Calculated properties

r2SCAN ΔSCF on r2SCAN+rVV10 geometries run on clean Mo(110), surface Mo atom (bonded to 10 Mo, and to C of the adsorbate; level with the adsorbate-free surface's top heavy atom; one of 2 alike) beside intact adsorbed RuCpEt(CO)2, surface concentration Γ = 0.89 nm⁻² (remark: its lab check passed, but had no case like this) finished: BE(Mo 3d5/2) relative to the Fermi edge with single-line experimental calibration = 227.56 eV, Mo 3d5/2 binding energy shift relative to the substrate peak = -0.34 eV, initial-state term of ΔE_B(Mo 3d5/2) relative to the substrate line = -0.33 eV, final-state contribution to the Mo 3d5/2 core-level shift relative to the substrate peak = -0.01 eV